Hf3 S5 Se1 (R3) by r2SCAN+D3(BJ) -> hole mass (harmonic mean over directions) 0.751 m_e
defect stannite zinc indium selenide(101) surface, 10.5 Å slab by PBE+D3 -> ionization potential 5.74 eV
Al1 Hg2 In3 Te8 (C2) by PBE+D3(BJ) -> hole mass (harmonic mean over directions) 0.159 m_e
N2 O1 Si1 Ti1(010) surface (Cc), 5.8 Å slab by GGA-PBEsol -> mean distance to the nearest neighbour 1.695 Å, distance between the film's outermost nuclei 5.494 Å, shortest distance between two atoms 1.622 Å
Bi1 Br6 Sb1 (R3) by PBE+D3(BJ) -> bulk modulus 11 GPa
2H epsilon-gallium(II) selenide, Ga_Se^0 center (site 1 of 2), cell size N_atoms = 32 by PBE+D3(BJ) (remark: doubtful: the moment doesn't fit the electron count, so bands are partly filled on this k-mesh) -> net spin moment of the cell 0.555 μB, largest spin moment on one atom 0.083 μB
Al1 Ga2 Sb3(11-20) surface (P3m1), 8.8 Å slab by GGA-PBE -> electron affinity 3.91 eV
NbAsP (C2/m) by GGA-PBE -> volume 17.3 Å³ per atom